{"compound": "Sr2YBiO2Te3", "space_group": "Cm", "system": "-2.4% biaxial strain in the (001) plane", "method": "PET-MAD-S 1.6 (machine-learned potential)", "ΔE vs. the undeformed cell [meV per atom]": 8.645, "average in-plane normal stress (+ tensile, − compressive) [GPa]": -2.162}
{"compound": "Ti₄InN₂S", "space_group": "P-6m2, #187", "system": "+2.4% biaxial strain in the (11-20) plane", "method": "PET-OMat-S (machine-learned potential)", "ΔE vs. the undeformed cell [meV per atom]": 13.27, "average in-plane normal stress (+ tensile, − compressive) [GPa]": 6.349}
{"compound": "ZrSnS₂Se₂", "space_group": "Cm, #8", "system": "-1.5% biaxial strain in the (010) plane", "method": "PET-MAD-S 1.6 (machine-learned potential)", "ΔE vs. the undeformed cell [meV per atom]": 2.950, "average in-plane normal stress (+ tensile, − compressive) [GPa]": -1.249}
{"compound": "RbKCl2F12", "space_group": "R-3", "system": "-1% biaxial strain in the (11-20) plane", "method": "r2SCAN", "ΔE vs. the undeformed cell [meV per atom]": 1.005, "average in-plane normal stress (+ tensile, − compressive) [GPa]": -0.515}
{"compound": "Nb₃MoRu₂", "space_group": "P4/mmm, #123", "system": "-0.75% uniaxial strain along [001]", "method": "PET-OMAD-S (machine-learned potential)", "ΔE vs. the undeformed cell [meV per atom]": 0.750, "σ_uniaxial (tensile > 0) [GPa]": -2.021}
{"compound": "UBi2O6", "space_group": "P-3m1", "system": "+1.5% biaxial strain in the (0001) plane, other dimensions held", "method": "PBEsol", "ΔE vs. the undeformed cell [meV per atom]": 6.858, "average in-plane normal stress (+ tensile, − compressive) [GPa]": 5.169}
{"compound": "Cd₃Zn₅Se₄Te₄", "space_group": "R3m, #160", "system": "-2.25% uniaxial strain along [0001], other dimensions held", "method": "r2SCAN", "ΔE vs. the undeformed cell [meV per atom]": 4.711, "σ_uniaxial (tensile > 0) [GPa]": -2.260}
{"compound": "C₆H₈N₁₀O₁₀", "space_group": "P-1, #2", "system": "-1.6% biaxial strain in the (010) plane", "method": "rVV10", "ΔE vs. the undeformed cell [meV per atom]": 0.653, "average in-plane normal stress (+ tensile, − compressive) [GPa]": -0.668}
{"compound": "TiAu₆Sn", "space_group": "C2/m, #12", "system": "+0.75% biaxial strain in the (001) plane", "method": "MACE-MPA-0 (machine-learned potential)", "remark": "doubtful: it relaxed to a cell whose proportions differ from the given one's by over 8%", "ΔE vs. the undeformed cell [meV per atom]": 0.325, "average in-plane normal stress (+ tensile, − compressive) [GPa]": 0.348}
{"compound": "antiperovskite Ca₃SnO", "system": "-1.5% biaxial strain in the (110) plane", "method": "r2SCAN", "ΔE vs. the undeformed cell [meV per atom]": 5.144, "average in-plane normal stress (+ tensile, − compressive) [GPa]": -2.330}
{"compound": "platinum monosulfide", "space_group": "P4₂/m, #84", "system": "-1% biaxial strain in the (100) plane", "method": "r2SCAN", "ΔE vs. the undeformed cell [meV per atom]": 2.581, "average in-plane normal stress (+ tensile, − compressive) [GPa]": -2.387}
{"compound": "In2GaTeSe2", "space_group": "Cm", "system": "-1% uniaxial strain along [100]", "method": "rev-vdW-DF2", "ΔE vs. the undeformed cell [meV per atom]": 0.530, "σ_uniaxial (tensile > 0) [GPa]": -0.534}